Simulation summary

| Crystal | Case | Method | Ionisation energy [eV] |
|---|---|---|---|
| Al₂SbBi | film with its surfaces parallel to the (110) planes, around 9 Å in thickness | HLE17 | 5.64 |